Within a hydrogen-like model (on r2SCAN+rVV10's band mass), C at an interstitial site in ordered Sn0.125Ge0.875Te (R3m) (remark: a hydrogen-like estimate) is found to have an acceptor level above the VBM of 0.00 eV and an ionisation energy of the defect's deepest level with respect to the closer band edge of 0.00 eV.